Calculated properties

formula, case, theory, remark, isotropic ¹¹⁵In hyperfine coupling [MHz], principal ¹¹⁵In hyperfine value (smallest in size) [MHz], principal ¹¹⁵In hyperfine value (middle in size) [MHz], principal ¹¹⁵In hyperfine value (largest in size) [MHz]
am-InGaZnO4, "In atom (neighbours O at 2.09, 2.09, 2.11, 2.15 and 2.29 Å; nearest metal Zn at 3.10 Å; 4.93 Å from the defect) at an O vacancy holding one H (charge 0; as H on metal; the missing O was bonded to 3 In; nearest metals In at 2.0 Å, In at 2.2 Å, In at 2.3 Å, Zn at 3.1 Å and In at 3.1 Å)", HSE06 on r²SCAN geometries, not checked against measurements; a learned potential made the glass; the structure isn't a minimum in HSE06; it may ionize in a larger cell; this method's Ga and In couplings were 30 to 70% too small in two measured radicals; the isotropic part lacks core polarization; this form is never the stable one in HSE06, 86.0, 85.0, 85.0, 88.0